Calculated properties

Crystal	Space group	System	Theory	Remark	Surface formation energy [J/m^2]
orthorhombic Al4InP2As3	Imm2, orthorhombic	(100) face, film thickness 4.0 Å	GGA-PBEsol	-	0.7
hexagonal MoW2N3	P-6m2, hexagonal	(11-20) face, film thickness 5.7 Å	GGA-PBEsol	-	2.1
tetragonal W3Nb2Ta	P4/mmm, tetragonal	(110) face, film thickness 9.1 Å	HISS+SOC	doubtful: it includes the strain energy of another functional's geometry	3.2
rhombohedral Sr2SbBr	R-3m, rhombohedral	(11-20) face, film thickness 9.5 Å	GGA-PBEsol	-	0.6
trigonal Nb2ZrCN2	P-3m1, trigonal	(10-10) face, film thickness 10.9 Å	GGA-PBEsol	-	2.6
orthorhombic Al4CuRu4Nb	Amm2, orthorhombic	(010) face, film thickness 6.3 Å	MACE-MPA-0 (machine-learned potential)	-	1.9
orthorhombic Al2GaPSb2	Imm2, orthorhombic	(100) face, film thickness 10.5 Å	GGA-PBEsol	-	0.6
hexagonal Bi2PdCa6	P-62m, hexagonal	(10-10) face, film thickness 7.2 Å	optB88-vdW	doubtful: it includes the strain energy of another functional's geometry	0.7
TiNb	P4/nmm	(001) surface, 12.9 Å film	PET-OMAD-S (machine-learned potential)	-	1.6
rhombohedral CuGeAsSe	R3m, rhombohedral	(11-20) face, film thickness 5.9 Å	vdW-DF2	doubtful: it includes the strain energy of another functional's geometry	0.5
rhombohedral ZnCuBa2	R3m, rhombohedral	(11-20) face, film thickness 8.9 Å	r2SCAN+SOC	doubtful: it includes the strain energy of another functional's geometry	0.5
rhombohedral Cu2NiPd	R-3m, rhombohedral	(11-20) face, film thickness 7.8 Å	HSEsol	doubtful: it includes the strain energy of another functional's geometry	1.7
rhombohedral Pb3Mg2S3Se2	R3m, rhombohedral	(11-20) face, film thickness 6.0 Å	HSE	-	0.5
tetragonal NbRuO4	P-42_1m, tetragonal	(100) face, film thickness 9.6 Å	GGA-PBEsol	-	1.5
tetragonal Al2Ga2Mg	I4/mmm, tetragonal	(100) face, film thickness 6.2 Å	PET-OMat-S (machine-learned potential)	-	0.8
Rh2Au3Zn4	P-3m1	(10-10) surface, 14.8 Å film	vdW-DF3-opt1	doubtful: it includes the strain energy of another functional's geometry	1.7